Task: estimate the hybrid DFT (HSE06) result for a neutral oxygen interstitial in SnGe9 (space group Imm2) (30-atom cell, Ge-rich) (remark: doubtful: it includes the strain energy of another functional's geometry).
Answer: formation enthalpy -1.25 eV

Task: estimate the DFT-PBEsol result for a neutral O vacancy (3-fold site) in BaCu2O3 (space group Cmmm) (36-atom cell, from the pure elements).
Answer: formation enthalpy 1.81 eV